HSE06 gives tetragonal ZrO2 in P42/nmc with Gd at 3.12% and Ga at 3.12% of the cation sites and O vacancies at 1.56% of the O sites for charge neutrality (stress-free, one quasi-random Zr30GdGaO63 cell) (remark: not checked against measurements) a shortest pseudocubic lattice parameter of 5.083 Å, an intermediate axis length of the pseudocubic unit cell of 5.086 Å and a long-axis lattice parameter of the pseudocubic cell of 5.194 Å. LDA gives Sc-doped, O-deficient tetragonal Hf0.5Zr0.5O2 (P42/nmc) with Sc on 6.25% of cation sites and compensating vacancies on 1.56% of O sites (clamped to the polar phase's (111) plane at +3% biaxial strain, in its own lowest orientation, one quasi-random Hf15Zr15Sc2O63 cell) (remark: not checked against measurements; the tetragonal cell is distorted, and is tetragonal only on average) a shortest pseudocubic lattice parameter of 5.049 Å, an intermediate axis length of the pseudocubic unit cell of 5.089 Å and a long-axis lattice parameter of the pseudocubic cell of 5.164 Å. HSE06 predicts that monoclinic (P21/c) ZrO2 with Ga on 6.25% and Sc on 6.25% of cation sites and compensating vacancies on 3.12% of O sites (stress-free, one quasi-random Zr28Ga2Sc2O62 cell) (remark: not checked against measurements) has a shortest pseudocubic lattice parameter of 5.157 Å, an intermediate axis length of the pseudocubic unit cell of 5.165 Å and a long-axis lattice parameter of the pseudocubic cell of 5.305 Å. PBEsol gives monoclinic P21/c ZrO2 with 6.25% cation-site In doping and 1.56% of O sites vacant for charge compensation (clamped to the polar phase's (001) plane at 0% biaxial strain, in its own lowest orientation, one quasi-random Zr30In2O63 cell) (remark: not checked against measurements) a shortest pseudocubic lattice parameter of 5.060 Å, an intermediate axis length of the pseudocubic unit cell of 5.257 Å and a long-axis lattice parameter of the pseudocubic cell of 5.297 Å. r2SCAN+rVV10 predicts that the antipolar Pbca phase of ZrO2 with 12.5% of the cations replaced by Gd, another 6.25% by Ti and 3.12% of the O atoms removed for charge compensation (stress-free, one quasi-random Zr26Gd4Ti2O62 cell) (remark: not checked against measurements) has a shortest pseudocubic lattice parameter of 5.077 Å, an intermediate axis length of the pseudocubic unit cell of 5.136 Å and a long-axis lattice parameter of the pseudocubic cell of 5.272 Å. PBEsol gives polar orthorhombic (Pca21) Hf0.5Zr0.5O2 with Y on 6.25% of the cation sites and compensating vacancies on 1.56% of the O sites (clamped to the polar phase's (001) plane at +2% biaxial strain, in its own lowest orientation, one quasi-random Hf15Zr15Y2O63 cell) (remark: not checked against measurements) a shortest pseudocubic lattice parameter of 4.990 Å, an intermediate axis length of the pseudocubic unit cell of 5.151 Å and a long-axis lattice parameter of the pseudocubic cell of 5.358 Å. r2SCAN+rVV10 gives tetragonal HfO2 (P42/nmc) whose O sites are 3.12% vacant, uncompensated (clamped to the polar phase's (111) plane at -2% biaxial strain, in its own lowest orientation, Hf32O62 cell) (remark: not checked against measurements; the tetragonal cell is distorted, and is tetragonal only on average) a shortest pseudocubic lattice parameter of 5.084 Å, an intermediate axis length of the pseudocubic unit cell of 5.086 Å and a long-axis lattice parameter of the pseudocubic cell of 5.238 Å. r2SCAN predicts that non-polar orthorhombic (Pbcn) HfO2 with Ce on 12.5% of the cation sites, with the dopants filling adjacent cation planes in turn, normal to the polar phase's c axis (stress-free, Hf28Ce4O64 cell) has a shortest pseudocubic lattice parameter of 4.989 Å, an intermediate axis length of the pseudocubic unit cell of 5.253 Å and a long-axis lattice parameter of the pseudocubic cell of 5.723 Å. LDA gives Sn:ZrO2 in the antipolar Pbca phase, 3.12 cation% Sn (stress-free, one quasi-random Zr31SnO64 cell) (remark: not checked against measurements) a shortest pseudocubic lattice parameter of 4.986 Å, an intermediate axis length of the pseudocubic unit cell of 5.031 Å and a long-axis lattice parameter of the pseudocubic cell of 5.210 Å. r2SCAN+rVV10 gives monoclinic P21/c HfO2 with 3.12% cation-site Ca doping and 1.56% of O sites vacant for charge compensation (clamped to the polar phase's (111) plane at -1% biaxial strain, in its own lowest orientation, one quasi-random Hf31CaO63 cell) (remark: not checked against measurements; the monoclinic phase is strongly distorted) a shortest pseudocubic lattice parameter of 5.040 Å, an intermediate axis length of the pseudocubic unit cell of 5.150 Å and a long-axis lattice parameter of the pseudocubic cell of 5.365 Å. PBEsol gives Ga-doped, O-deficient tetragonal Hf0.5Zr0.5O2 (P42/nmc) with Ga on 12.5% of cation sites and compensating vacancies on 3.12% of O sites (clamped to the polar phase's (001) plane at +2% biaxial strain, in its own lowest orientation, one quasi-random Hf14Zr14Ga4O62 cell) (remark: not checked against measurements; the tetragonal cell is distorted, and is tetragonal only on average) a shortest pseudocubic lattice parameter of 5.010 Å, an intermediate axis length of the pseudocubic unit cell of 5.114 Å and a long-axis lattice parameter of the pseudocubic cell of 5.349 Å. r2SCAN+rVV10 gives tetragonal HfO2:Al,Ta (P42/nmc, 3.12% Al and 3.12% Ta relative to all cations) (stress-free, one quasi-random Hf30AlTaO64 cell) (remark: not checked against measurements; the tetragonal cell is distorted, and is tetragonal only on average) a shortest pseudocubic lattice parameter of 5.040 Å, an intermediate axis length of the pseudocubic unit cell of 5.053 Å and a long-axis lattice parameter of the pseudocubic cell of 5.201 Å. r2SCAN+rVV10 predicts that non-polar orthorhombic (Pbcn) HfO2 with Al on 6.25% of the cation sites and compensating vacancies on 1.56% of the O sites (clamped to the polar phase's (001) plane at -2% biaxial strain, in its own lowest orientation, one quasi-random Hf30Al2O63 cell) (remark: not checked against measurements) has a shortest pseudocubic lattice parameter of 4.898 Å, an intermediate axis length of the pseudocubic unit cell of 5.118 Å and a long-axis lattice parameter of the pseudocubic cell of 5.662 Å. r2SCAN+rVV10 gives antipolar orthorhombic (Pbca) HfO2 with Sr on 6.25% of the cation sites and compensating vacancies on 3.12% of the O sites, with the dopants filling adjacent cation planes in turn, normal to the polar phase's b axis (stress-free, Hf30Sr2O62 cell) (remark: not checked against measurements) a shortest pseudocubic lattice parameter of 5.004 Å, an intermediate axis length of the pseudocubic unit cell of 5.105 Å and a long-axis lattice parameter of the pseudocubic cell of 5.255 Å. LDA gives antipolar orthorhombic (Pbca) ZrO2 with Sc on 6.25% of the cation sites and compensating vacancies on 1.56% of the O sites (stress-free, one quasi-random Zr30Sc2O63 cell) (remark: not checked against measurements) a shortest pseudocubic lattice parameter of 4.986 Å, an intermediate axis length of the pseudocubic unit cell of 5.041 Å and a long-axis lattice parameter of the pseudocubic cell of 5.200 Å. r2SCAN gives monoclinic P21/c Hf0.5Zr0.5O2 with 18.8% cation-site Sb doping and 4.69% of O sites vacant for charge compensation (stress-free, one quasi-random Hf13Zr13Sb6O61 cell) (remark: not checked against measurements) a shortest pseudocubic lattice parameter of 5.176 Å, an intermediate axis length of the pseudocubic unit cell of 5.219 Å and a long-axis lattice parameter of the pseudocubic cell of 5.416 Å. r2SCAN+rVV10 gives monoclinic P21/c Hf0.5Zr0.5O2 with 6.25% cation-site La doping and 1.56% of O sites vacant for charge compensation (clamped to the polar phase's (111) plane at 0% biaxial strain, in its own lowest orientation, one quasi-random Hf15Zr15La2O63 cell) (remark: not checked against measurements; the monoclinic phase is strongly distorted) a shortest pseudocubic lattice parameter of 4.951 Å, an intermediate axis length of the pseudocubic unit cell of 5.094 Å and a long-axis lattice parameter of the pseudocubic cell of 5.297 Å. LDA predicts that antipolar orthorhombic (Pbca) HfO2 with Si on 6.25% of the cation sites (clamped to the polar phase's (111) plane at 0% biaxial strain, in its own lowest orientation, one quasi-random Hf30Si2O64 cell) (remark: not checked against measurements) has a shortest pseudocubic lattice parameter of 4.944 Å, an intermediate axis length of the pseudocubic unit cell of 4.985 Å and a long-axis lattice parameter of the pseudocubic cell of 5.156 Å. r2SCAN+rVV10 gives Lu/Ta-codoped Hf0.5Zr0.5O2 in the antipolar Pbca phase, 3.12 cation% Lu and 3.12 cation% Ta (stress-free, one quasi-random Hf15Zr15LuTaO64 cell) (remark: not checked against measurements) a shortest pseudocubic lattice parameter of 5.013 Å, an intermediate axis length of the pseudocubic unit cell of 5.067 Å and a long-axis lattice parameter of the pseudocubic cell of 5.239 Å. r2SCAN predicts that tetragonal (P42/nmc) HfO2 doped with 3.12 at.% Ce (cation basis) (stress-free, one quasi-random Hf31CeO64 cell) has a shortest pseudocubic lattice parameter of 5.070 Å, an intermediate axis length of the pseudocubic unit cell of 5.070 Å and a long-axis lattice parameter of the pseudocubic cell of 5.210 Å. LDA predicts that monoclinic P21/c HfO2 with 12.5% cation-site B doping and 3.12% of O sites vacant for charge compensation (stress-free, one quasi-random Hf28B4O62 cell) (remark: not checked against measurements) has a shortest pseudocubic lattice parameter of 5.061 Å, an intermediate axis length of the pseudocubic unit cell of 5.092 Å and a long-axis lattice parameter of the pseudocubic cell of 5.217 Å. r2SCAN predicts that tetragonal ZrO2 (P42/nmc) whose O sites are 1.56% vacant, uncompensated (clamped to the polar phase's (111) plane at 0% biaxial strain, in its own lowest orientation, Zr32O63 cell) (remark: not checked against measurements) has a shortest pseudocubic lattice parameter of 5.090 Å, an intermediate axis length of the pseudocubic unit cell of 5.091 Å and a long-axis lattice parameter of the pseudocubic cell of 5.229 Å. r2SCAN+rVV10 predicts that Ba-doped, O-deficient tetragonal HfO2 (P42/nmc) with Ba on 3.12% of cation sites and compensating vacancies on 1.56% of O sites (clamped to the polar phase's (001) plane at 0% biaxial strain, in its own lowest orientation, one quasi-random Hf31BaO63 cell) (remark: not checked against measurements; the tetragonal cell is distorted, and is tetragonal only on average) has a shortest pseudocubic lattice parameter of 5.019 Å, an intermediate axis length of the pseudocubic unit cell of 5.102 Å and a long-axis lattice parameter of the pseudocubic cell of 5.253 Å. PBEsol predicts that tetragonal (P42/nmc) ZrO2 with La on 6.25% of the cation sites, compensating vacancies on 1.56% of the O sites and uncompensated vacancies on 3.12% of the O sites (stress-free, one quasi-random Zr30La2O61 cell) (remark: not checked against measurements) has a shortest pseudocubic lattice parameter of 5.098 Å, an intermediate axis length of the pseudocubic unit cell of 5.104 Å and a long-axis lattice parameter of the pseudocubic cell of 5.188 Å.